DFT results

* Mg5Ta3N8 (R-3m): PBEsol magnetic moment per atom 0.00 Bohr magnetons per atom
* Co7MgPd24 (No. 221): r2SCAN magnetic moment per atom 0.70 Bohr magnetons per atom
* BaFPZn (No. 129): HSE06 magnetic moment per atom 0.00 Bohr magnetons per atom
* Hf4BN3 (Pm-3m): r²SCAN+rVV10 magnetic moment per atom 0.00 Bohr magnetons per atom
* Ba10Bi4O3 (No. 139): r²SCAN+rVV10 magnetic moment per atom 0.00 Bohr magnetons per atom
* Co2Hf2In5Zr2 (No. 55): r2SCAN magnetic moment per atom 0.00 Bohr magnetons per atom
* AlNd4Se3 (No. 139): r²SCAN+rVV10 (remark: 4f moments left out) magnetic moment per atom 0.00 Bohr magnetons per atom
* InNbRh2 (No. 225): r²SCAN+rVV10 magnetic moment per atom 0.27 Bohr magnetons per atom
* RhTi7 (No. 71): r2SCAN magnetic moment per atom 0.00 Bohr magnetons per atom
* CrGaO6Y2 (No. 14): r2SCAN magnetic moment per atom 0.30 Bohr magnetons per atom
* NaGaCl4 (P212121): r²SCAN+rVV10 magnetic moment per atom 0.00 Bohr magnetons per atom
* CaSe8Zr4 (No. 166): r²SCAN+rVV10 magnetic moment per atom 0.00 Bohr magnetons per atom
* PdSiTh (No. 109): r2SCAN magnetic moment per atom 0.00 Bohr magnetons per atom
* Au2In5Rb (No. 71): r2SCAN magnetic moment per atom 0.00 Bohr magnetons per atom
* CoLa3Zn (No. 12): r2SCAN magnetic moment per atom 0.00 Bohr magnetons per atom
* Sc3Si5 (No. 189): r2SCAN magnetic moment per atom 0.00 Bohr magnetons per atom
* LaZrPd6 (P4/mmm): r2SCAN magnetic moment per atom 0.00 Bohr magnetons per atom
* TmAsS (Pnma): r2SCAN (remark: 4f moments left out) magnetic moment per atom 0.00 Bohr magnetons per atom
* K4Nb3O10 (No. 139): r2SCAN (remark: the magnetic order is undecided) magnetic moment per atom 0.06 Bohr magnetons per atom
* Al9Cu4Sc11 (No. 65): r2SCAN magnetic moment per atom 0.00 Bohr magnetons per atom
* Sb2Te3 (No. 166): HSE06+D3 magnetic moment per atom 0.00 Bohr magnetons per atom
* Au12Bi16La11Sb (No. 81): PBEsol magnetic moment per atom 0.00 Bohr magnetons per atom
* TbTi2Ga4 (I4/mmm): r2SCAN (remark: 4f moments left out) magnetic moment per atom 0.00 Bohr magnetons per atom
* As2Pd8Te (No. 12): r2SCAN magnetic moment per atom 0.00 Bohr magnetons per atom